formula	symmetry	system	functional	remark	result
Hf3ZrS5Se3	#156	substitutional Bi impurity at the Hf site (Bi_Hf) (site 2 of 3), 1 in every 9 substituted	r2SCAN+D3(BJ)	-	substitution energy E_sub 5.21 eV
gold antimonide Au5Sb3	#25	substitutional Pb impurity at the Sb site (Pb_Sb) (site 1 of 3), 1 in every 12 substituted	hybrid DFT (HSE06)	doubtful	density of states N(E) averaged over approximately EF ± 0.4 eV 0.284 states/eV per atom
dinickel silicide (Ni2Si)	#225	(111) surface plane, film 9.1 angstroms in thickness	DFT-PBEsol	-	surface energy per unit area 1.63 J/m2
Rh-Ni-Zn compound Rh3NiZn4	#123	substitutional Ir impurity at the Rh site (Ir_Rh) (8-fold site), 1 in every 12 substituted	r2SCAN+SOC	doubtful	density of states N(E) averaged over approximately EF ± 0.4 eV 0.557 states/eV per atom
lanthanum copper oxide LaCuO3	#40	substitutional Nd impurity at the La site (Nd_La), 1 in every 6 substituted	DFT-PBEsol	-	substitution energy E_sub -0.05 eV
niobium(V) oxide (Nb2O5)	#12	-	hybrid DFT (HSE06)	-	mean Nb–neighbor distance (5 nearest neighbors) 1.921 Å
strontium orthostannate (Sr2SnO4)	#138	substitutional Ir impurity at the Sn site (Ir_Sn), 1 in every 4 substituted	hybrid DFT (HSE06)	-	lattice constant a 5.733 Å; lattice parameter c 12.43 Å; avg. dopant–NN distance (6 neighbors) 2.011 Å; relative variation of the volume per atom -1.631 %
tristrontium dibismuthide (Sr3Bi2)	#164	(11-20) surface plane, film 11.2 angstroms in thickness	hybrid DFT (HSE06)	-	average nearest-neighbor distance 3.336 Å; vertical distance between the film's topmost and bottommost nuclei 8.709 Å; minimum distance between any two atoms 3.269 Å
NiAl2O4	I41/amd	Pd substituting for Al, 1 in 8	DFT (r2SCAN)	doubtful: it includes the strain energy of another functional's geometry	substitution energy E_sub 5.62 eV
Co2PtNi3	R-3m	(0001) surface, 12.4 Å film	DFT-PBEsol	-	density of states N(E) averaged over approximately EF ± 0.2 eV 1.250 states/eV per atom; electron spin polarization in an energy window around EF -71.38 %; maximum local spin moment 1.886 Bohr magnetons
GaAlS3	Cmc21	-	rVV10	-	average volume per atom 20.2 Å^3/atom
Sc-Ag-Cu-Al compound Sc4AgCu2Al	#166	-	DFT (r2SCAN)	-	density of states N(E) averaged over approximately EF ± 0.4 eV 0.719 states/eV per atom
Al7N4P3	Cm	O substituting for P (site 3 of 3), 1 in 6	MACE-MPA-0 (machine-learned potential)	-	substitution energy E_sub -3.99 eV
Y4SbBi3	#13	-	r2SCAN+D3(BJ)-ATM	-	density of states N(E) averaged over approximately EF ± 0.4 eV 0.121 states/eV per atom
Rh-Pd-Zn compound RhPd4Zn5	#123	-	BEEF-vdW	doubtful: it includes the strain energy of another functional's geometry	heat of formation -0.51 eV per atom
Fe-Pd-Ni compound Fe6PdNi5	#65	neutral vacancy on the Fe sublattice (V_Fe) (next to 4 Fe, 6 Ni and 2 Pd), periodic cell with 36 atoms	r2SCAN+rVV10	-	density of states N(E) averaged over approximately EF ± 0.4 eV 0.624 states/eV per atom; electron spin polarization in an energy window around EF -56.83 %; maximum local spin moment 3.146 Bohr magnetons